Calculated properties

According to HSE, cubic double perovskite lead magnesium tungstate has a net moment of 0.00 μB/atom.
According to r²SCAN+rVV10, the rubidium gadolinium palladium oxide RbGdPdO3 (space group C2/m, no. 12) has a net moment of 0.00 μB/atom.
At the r²SCAN+U+rVV10 level, TlCu(SO4)(OH) (space group P21/m) (remark: the magnetic order is undecided) shows a net moment of 0.11 μB/atom.
According to r²SCAN, K3InP2 (space group Ibam) has a net moment of 0.00 μB/atom.
At the r²SCAN level, the La-Au-Sn compound La2Au5Sn3 (space group P-4m2, no. 115) shows a net moment of 0.00 μB/atom.
According to r²SCAN+rVV10, monazite-type lanthanum chromate(V) has a net moment of 0.17 μB/atom.
At the r²SCAN level, AsBi3Te6 (space group Pm, no. 6) shows a net moment of 0.00 μB/atom.
At the r²SCAN level, half-Heusler yttrium platinum bismuthide shows a net moment of 0.00 μB/atom.
According to r²SCAN, Ti7Ta(CO3)16 (space group P-1) (remark: the magnetic order is undecided) has a net moment of 0.01 μB/atom.
According to r²SCAN+rVV10, the potassium copper telluride K2Cu5Te5 (space group Cmcm, no. 63) has a net moment of 0.00 μB/atom.
At the r²SCAN+rVV10 level, the chromium selenide Cr5Se8 (space group C2/m, no. 12) shows a net moment of 1.08 μB/atom.
According to r²SCAN+rVV10, the silver magnesium aluminum sulfide AgMg2AlS4 (space group I-42m, no. 121) has a net moment of 0.00 μB/atom.
According to r²SCAN+rVV10, the Sr-Ag-Zn compound Sr2AgZn7 (space group P-4m2, no. 115) has a net moment of 0.00 μB/atom.
According to r²SCANh, Si19Te8 (space group R3c, no. 161) has a net moment of 0.00 μB/atom.
According to r²SCAN+rVV10, As16CoIn7Mg4Sn4 (space group I-4, no. 82) has a net moment of 0.06 μB/atom.
According to r²SCAN+U, double perovskite La2LiO6Ru has a net moment of 0.00 μB/atom.